Simulation summary

Q: What does SevenNet-0 (machine-learned potential) give for Ba₂Sc₂Ag₂S₄TeSe [Amm2] (remark: doubtful: the cell and its end members may not have kept one structure)?
A: The E_mix (ref. BaScAgS₂Se and BaScAgS₂Te, both Cmcm) is 3.940 meV per atom.